{"compound": "ferroelectric NbLiO₃", "system": "Bi at the Nb position", "method": "DFT-HSE06", "distance from the Bi atom to its nearest neighbour, O (charge +4) [Å]": 1.99, "displacement of the Bi atom from the lattice site (charge +4) [Å]": 0.17, "distance from the Bi atom to its nearest neighbour, O (charge 0) [Å]": 2.03, "displacement of the Bi atom from the lattice site (charge 0) [Å]": 0.07, "distance from the Bi atom to its nearest neighbour, O (charge -2) [Å]": 2.20, "displacement of the Bi atom from the lattice site (charge -2) [Å]": 0.03}